Calculated properties

Within r²SCAN+rVV10, LiTiPtTl in F-43m is found to have a net magnetization of 0.00 Bohr magnetons per atom. Within r²SCAN, Lu3GaSe2 in I4/mmm is found to have a net magnetization of 0.00 Bohr magnetons per atom. Within r²SCAN, Na2Sn2S3 in I213 is found to have a net magnetization of 0.00 Bohr magnetons per atom. Within r²SCAN, Be2Al2O5 in P2221 is found to have a net magnetization of 0.00 Bohr magnetons per atom.